First-principles data

At the r2SCAN level, BaSrGe in No. 62 shows a computed band gap of 0.2 eV. At the r2SCAN level, Mn3VON3 in No. 160 shows a net moment of 0.6 μB per atom. According to r2SCAN, HfTi5C4N2 in No. 156 has an energy of formation of -1.3 eV per atom. According to HSE06, double perovskite Ba2CaTeO6 has a computed least direct gap of 5.22 eV. At the r2SCAN level, KTaB2O6 in Cmc21 shows a volume of 15 Å³ per atom. At the a learned potential, on slabs that it relaxed and DFT didn't level, LiNb6N3S6 in P-31m shows a mean surface energy of the equilibrium shape, from slabs that a learned potential relaxed and DFT didn't of 0.60 J/m², a share of the equilibrium shape on its main form of face, from slabs that a learned potential relaxed and DFT didn't of 49 %, a flatness of the equilibrium shape, from slabs that a learned potential relaxed and DFT didn't of 2.53, an elongation of the equilibrium shape, from slabs that a learned potential relaxed and DFT didn't of 1 and a sphericity of the equilibrium shape, from slabs that a learned potential relaxed and DFT didn't of 0.76. According to r2SCAN+rVV10, TlPrS2 in No. 166 (remark: 4f moments left out) has a net moment of 0.0 μB per atom. At the r2SCAN level, Hf4Si3As5 in No. 6 shows a bulk modulus of 126 GPa. At the LDA level, K4Sc14Se21 in C2/m shows a volume of 24 Å³ per atom. According to r2SCAN+U, Cs3GaNb4W4O24 in No. 1 has a net moment of 0.0 μB per atom. According to r2SCAN, under hydrostatic pressure, Mn2SnO6 in No. 162 has a bulk modulus under hydrostatic pressure of 229 GPa. At the HSE06, as a correction to r2SCAN+rVV10 level, the (10-11) facet of K5CuSb2 in No. 166 shows an ionisation energy by HSE06 at the most stable face of 2.23 eV and an electron affinity by HSE06 of 0.73 eV. At the the study of doping limits (r2SCAN+rVV10, against HSE06's band edges) level, HgCdAs4 in No. 22 shows a n-type doping limit below the conduction-band bottom of -0.50 eV. According to r2SCAN+rVV10, NaSr3GaAs2Te2 in No. 14 has a density of 4.64 g/cm³, an energy above competing phases of 28 meV/atom and a cohesive energy of 3.71 eV/atom. At the HSE06 level, Mg11Ga18S36 in No. 1 shows a net moment of 0.0 μB per atom. According to HSE06, MgFe2O4 in No. 20 has a computed band gap of 3.1 eV. According to a learned potential, on slabs that it relaxed and DFT didn't, TiO2 in No. 87 has a mean surface energy of the equilibrium shape, from slabs that a learned potential relaxed and DFT didn't of 0.87 J/m², a share of the equilibrium shape on its main form of face, from slabs that a learned potential relaxed and DFT didn't of 40 %, a flatness of the equilibrium shape, from slabs that a learned potential relaxed and DFT didn't of 1, an elongation of the equilibrium shape, from slabs that a learned potential relaxed and DFT didn't of 1.83 and a sphericity of the equilibrium shape, from slabs that a learned potential relaxed and DFT didn't of 0.90. According to r2SCAN, Li31MnO8SeCl15 in P2 (remark: the magnetic order is undecided) has a net moment of 0.1 μB per atom. According to HSE06+D3, Ba2ZnGaAsO3 in No. 129 has a volume of 17 Å³ per atom. According to r2SCAN, ScIr3Sn2 in No. 191 has an energy of formation of -0.4 eV per atom. At the r2SCAN+rVV10 level, BaAgAsS3 in No. 14 shows an energy of formation of -1.0 eV per atom. At the r2SCAN level, interstitial H in HfMoN in P4/nmm shows a binding energy of one added H atom of -0.02 eV, a volume that one added H atom takes up of 1.9 Å³ and a change of the cell's net moment with one H atom added of 0.00 μB. According to r2SCAN0, Ba24BeHf5O36 in No. 2 (remark: the magnetic order is undecided) has a net moment of 0.0 μB per atom. At the r2SCAN level, SrCu6In6 in No. 71 shows a net moment of 0.0 μB per atom. At the HSE06 level, KRhSe2 in R-3m shows a volume of 23 Å³ per atom. At the r2SCAN+rVV10 level, RbB5C in No. 83 shows a density of 3.47 g/cm³, an energy above competing phases of 7 meV/atom and a cohesive energy of 5.84 eV/atom. According to r2SCAN, NaZr6N3S6 in No. 162 has a density of 4.43 g/cm³, a cohesive energy of 6.01 eV/atom and a states at Fermi level of 0.256 per eV per atom. According to r2SCAN, Sr2AlCrO5 in Ima2 has a net moment of 0.0 μB per atom. According to r2SCAN, Ni3CuO in Pm-3m has a density of 8.09 g/cm³, an energy above competing phases of 313 meV/atom, a cohesive energy of 4.29 eV/atom and a states at Fermi level of 0.52 per eV per atom. At the r2SCAN level, the (112) surface of TiNiCu in I4mm (no spin) shows a surface energy of 2.2 J/m². According to r2SCAN, Th2MoN3 in No. 71 has a volume of 15 Å³ per atom. At the r2SCAN level, ScCoGa in No. 62 shows an energy of formation of -0.5 eV per atom.